First-principles data

crystal	space group	case	method	remark	result
TiV<sub>4</sub>W	F-43m	-	optB88-vdW	-	electronic DOS in a window of about ±0.2 eV centered on the Fermi energy 1.557 states/eV per atom
TiWNbC<sub>3</sub>	P3m1	-	HSE06	without LO-TO splitting	highest Γ-point phonon frequency 682 cm⁻¹
Cd<sub>5</sub>HgSe<sub>4</sub>Te<sub>2</sub>	P3m1	-	M06-2X	-	calculated E<sub>g</sub> 2.97 eV
Ta<sub>4</sub>W	R-3m	under uniaxial strain of -3% in the [11-20] direction	EAM (force field)	-	volume 17.3 Å^3/atom
V<sub>2</sub>NSb	P6<sub>3</sub>/mmc	-	PET-OMAD-S (machine-learned potential)	without LO-TO splitting	highest Γ-point phonon frequency 574 cm⁻¹
SrTaN2	R-3m	-	PET-MAD-S 1.6 (machine-learned potential)	-	formation energy per atom -1.24 eV per atom
LuCuOS	P4/nmm	at a pressure of 5 GPa	PBEsol	-	wavenumber of the lowest-lying optical phonon at the Brillouin zone centre (negative if imaginary) 60.92 cm⁻¹; average high-frequency dielectric constant 7.763; polarization-averaged long-wavelength refractive index 2.786
Rb<sub>2</sub>AgInBr<sub>4</sub>	P2/m	-	LDA	-	electron effective mass m* 0.68 mₑ